Computed values

Na₂Be₂AsP (No. 12) / PBEsol / formation energy: -0.41 eV per atom
MgCdZn₅Te₇ (No. 160) / HSE06 / formation energy: -0.66 eV per atom
MgCd₃TeS₃ (No. 8) / PBEsol / formation energy: -0.73 eV per atom
TaPt₂Ag (No. 139) / AM05 / formation energy: -0.42 eV per atom